{"compound": "Ni", "space_group": "Fm-3m", "system": "(110) surface, 4.9 Å film", "method": "DFT (PBE)", "remark": "doubtful: it includes the strain energy of another functional's geometry", "E_surf [J/m²]": 2.70, "expt.": "Ni (Fm-3m): mean surface energy = 2.28 J/m² (solid-vapor surface)"}
{"compound": "wurtzite InN", "space_group": "P63mc", "system": "(10-10) surface, 15.3 Å film", "method": "DFT (r2SCAN)", "E_surf [J/m²]": 1.45}
{"compound": "YNi2B2C (100) surface", "space_group": "No. 139", "system": "7.0-Å-thick slab", "method": "DFT (r2SCAN)", "remark": "doubtful: it includes the strain energy of another functional's geometry", "E_surf [J/m²]": 2.36}
{"compound": "InAlN2", "space_group": "P3m1", "system": "(11-20) surface, 8.3 Å film", "method": "PET-MAD-S 1.6 (machine-learned potential)", "E_surf [J/m²]": 1.54}
{"compound": "In2GaP2As (010) surface", "space_group": "No. 44", "system": "12.3-Å-thick slab", "method": "DFT (r2SCAN)", "E_surf [J/m²]": 0.75}
{"compound": "NiCoB2 (001) surface", "space_group": "No. 11", "system": "16.0-Å-thick slab", "method": "DFT (PBEsol)", "E_surf [J/m²]": 2.59}
{"compound": "ordered In0.4Ga0.6As (100) surface", "space_group": "No. 119", "system": "6.2-Å-thick slab", "method": "DFT (PBEsol)", "E_surf [J/m²]": 0.66}
{"compound": "ScAlO3", "space_group": "C2/m", "system": "(001) surface, 12.8 Å film", "method": "DFT (PBE)", "E_surf [J/m²]": 0.91}
{"compound": "Al4GeO8 (001) surface", "space_group": "No. 12", "system": "22.9-Å-thick slab", "method": "MACE-MPA-0 (machine-learned potential)", "E_surf [J/m²]": 1.27}
{"compound": "WP2 (010) surface", "space_group": "No. 36", "system": "16.7-Å-thick slab", "method": "DFT-LDA", "remark": "doubtful: it includes the strain energy of another functional's geometry", "E_surf [J/m²]": 1.84}
{"compound": "Ta2Co (101) surface", "space_group": "No. 140", "system": "3.9-Å-thick slab", "method": "PET-OMat-S (machine-learned potential)", "E_surf [J/m²]": 2.66}
{"compound": "ordered Sc0.5Al0.5N (11-20) surface", "space_group": "No. 156", "system": "5.0-Å-thick slab", "method": "DFT (PBE)", "remark": "doubtful: it includes the strain energy of another functional's geometry", "E_surf [J/m²]": 1.66}
{"compound": "SiO2 (110) surface", "space_group": "No. 20", "system": "13.2-Å-thick slab", "method": "SCAN", "remark": "doubtful: it includes the strain energy of another functional's geometry", "E_surf [J/m²]": 2.00, "expt.": "SiO2 (phase not stated): mean surface energy = 0.287 J/m²"}
{"compound": "SrCu2N2", "space_group": "P2/m", "system": "(110) surface, 5.0 Å film", "method": "DFT (PBEsol)", "E_surf [J/m²]": 0.22}
{"compound": "MnPtSb", "space_group": "F-43m", "system": "(110) surface, 6.6 Å film", "method": "DFT (PBE)", "E_surf [J/m²]": 1.00}
{"compound": "Ti4CrFe2Ni (11-20) surface", "space_group": "No. 160", "system": "6.3-Å-thick slab", "method": "PET-OMat-S (machine-learned potential)", "E_surf [J/m²]": 2.13}